First-principles data

- the reaction CH2CHCO* → CHCHCO* + H* on Rh(111): harmonic transition-state theory on r2SCAN+rVV10//rev-vdW-DF2 (remark: the same calculation in rev-vdW-DF2 missed its lab check on barriers; the slab's lower magnetic state isn't used) log10 of the forward rate constant in s⁻¹ (200 °C) 9.5, log10 of the forward rate constant in s⁻¹ (300 °C) 10.1, log10 of the forward rate constant in s⁻¹ (400 °C) 10.6, log10 of the backward rate constant in s⁻¹ (300 °C, per site at unit coverages) 7.7
- the reaction Al(CH3)F2* → AlF2* + CH3* on W(110): harmonic transition-state theory on r2SCAN+rVV10//rev-vdW-DF2 (remark: the same calculation in rev-vdW-DF2 missed its lab check on barriers; no saddle, as the path falls straight to the products) log10 of the forward rate constant in s⁻¹ (200 °C) 13.0, log10 of the forward rate constant in s⁻¹ (300 °C) 13.1, log10 of the forward rate constant in s⁻¹ (400 °C) 13.1, log10 of the backward rate constant in s⁻¹ (300 °C, per site at unit coverages) 9.0, log10 of the reaction probability per collision from the gas (300 °C) 0.0